DFT results

cubic lanthanum hexaboride in Pm-3m | PBE | isotropic shear modulus 130 GPa | aggregate Young's modulus 312 GPa | isotropic Poisson ratio ν 0.202 | elastic modulus C<sub>11</sub> 472 GPa | elastic modulus C<sub>12</sub> 26.0 GPa | elastic modulus C<sub>13</sub> 26.0 GPa [expt.: Young's modulus = 479 GPa (CaB6 type), Poisson's ratio = 0.2, C11 = 474 GPa (single crystal, 200 K, ultrasonic), C12 = 18.2 GPa (single crystal, 300 K, sound velocity)]